DFT results

DFT-r2SCAN run on O vacancy holding one H in amorphous In-Ga oxide (In:Ga = 1:5), q = 0, H–Ga = 1.66 and 1.99 Å, nearest O at 2.37 Å from H (remark: a learned potential made the glass) finished: Bader charge of the hydrogen atom = -0.51 e
HISS run on defect complex of an oxygen vacancy and an added nitrogen atom near the a-Al2O3/a-InGaZnO4 heterointerface, 6.4 angstroms inside the InGaZnO4 (amorphous) from interface 1 (remark: one site in one model; includes a wider rearrangement of the stack; the same calculation in HSE06 missed its lab check) finished: (+3/+2) charge transition level above the VBM of amorphous InGaZnO4 = 2.51 eV